DFT results

With GGA-PBEsol, we obtain for Zn2HfSnO6 [P21/c] (+1.5% biaxial strain in the (010) plane) a lattice constant a of 5.386 Å, a lattice constant b of 5.289 Å, a lattice constant c of 9.575 Å, a density of 7.696 g/cm³, a mean distance to the nearest neighbour of 2.027 Å and a shortest distance from Sn to its first shell of neighbours of 2.040 Å.

Calculations on monoclinic In2GaAl3N6 [No. 8] with GGA-PBEsol (remark: doubtful) yield a hole mass (harmonic mean over directions) of 1.129 m_e.